First-principles data

Q: What does PET-MAD-S 1.6 (machine-learned potential) give for ordered Sn0.5Ge0.5 (P6_3mc)?
A: The energy relative to the I-4m2 phase is -255.3 meV per atom.

Q: What does GGA-PBEsol give for zinc-blende Si0.5Ge0.5?
A: The energy relative to the I-4m2 phase is -209.5 meV per atom.